Computed values

According to DFT (r2SCAN), N3SnSr2Y [P63mc, no. 186] has a formation energy per atom of -0.93 eV per atom.